InGaZnO<sub>4</sub> with an amorphous structure, one Ne atom, at one cell's bottleneck, in a ring of 2 Ga, 1 In, 2 Zn and 5 O atoms, centred 0.91 Å from the nearest atom of the undisturbed glass, closest contact Ne to Zn 2.15 Å, at the transition state
functional: r2SCAN+rVV10
remark: a learned potential made the glass; bonds of the glass change; the top is approximate, as no saddle converged
QTAIM charge of Ne: -0.05 e
largest shift in position of a host atom: 1.47 Å
glass deformation energy E<sub>def</sub>: 1.46 eV

amorphous Al2SiO5, one Ne atom, at one cell's lowest site, centred 2.49 Å from the nearest atom of the undisturbed glass, closest contact Ne to O 2.69 Å, at rest
functional: r2SCAN+rVV10
remark: a learned potential made the glass; bonds of the glass change; counted from a lower form of the glass
QTAIM charge of Ne: -0.03 e
largest shift in position of a host atom: 0.66 Å
glass deformation energy E<sub>def</sub>: 0.03 eV